Within DFT-r2SCAN, Sc₃Ti₂B₄C₂H₂ in R-3m is found to have a net spin moment of 0.0 μ_B/atom.

Within r²SCAN+rVV10, HgNb₈P₄Se₈ in P-6m2 is found to have a net spin moment of 0.0 μ_B/atom.

Within DFT-r2SCAN, Ti₂Pt₂GeSi in P-4m2 is found to have a net spin moment of 0.0 μ_B/atom.

VW₃C₂ in Pc was studied in DFT-r2SCAN, where its net spin moment equals 0.0 μ_B/atom.

Lu6V36C35 in C2/m was studied in DFT-r2SCAN, where its net spin moment equals 0.0 μ_B/atom.

Within DFT-r2SCAN, alpha-ZnC₂O₄·2H₂O is found to have a net spin moment of 0.0 μ_B/atom.

Y12Hf15N28 in R-3 was studied in DFT-r2SCAN, where its net spin moment equals 0.0 μ_B/atom.

Within DFT-r2SCAN, NbZnAl₂ in I-4m2 is found to have a net spin moment of 0.0 μ_B/atom.

CsRbS in F-43m was studied in vdW-DF-cx, where its net spin moment equals 0.0 μ_B/atom.

Sc₃Al₂ in P4₂/mnm was studied in DFT-PBEsol, where its net spin moment equals 0.0 μ_B/atom.

Within DFT-r2SCAN, Sc₂MgC in P6₃/mmc (remark: the magnetic order is undecided) is found to have a net spin moment of 0.1 μ_B/atom.

Within r²SCANh, YHf₂ZrN₅ in Cmcm is found to have a net spin moment of 0.0 μ_B/atom.

Within DFT-r2SCAN, rock-salt PrN (remark: 4f moments left out) is found to have a net spin moment of 0.0 μ_B/atom.

Within DFT-HSE06, Cu2O in Pn-3m is found to have a net spin moment of 0.0 μ_B/atom.

Within r²SCAN+U, FeReO5 in P4/n is found to have a net spin moment of 0.0 μ_B/atom.

Within DFT-PBEsol, Fe₃NiSi₄ in R3 is found to have a net spin moment of 0.2 μ_B/atom.